First-principles data

- Ca4Ga2Ir3RuSi2 (No. 42): r²SCAN+rVV10 (remark: doubtful: it includes the strain energy of another functional's geometry) E_mix (ref. Ca2Ir2GaSi and Ca2Ru2GaSi, both P4mm) -12.71 meV atom⁻¹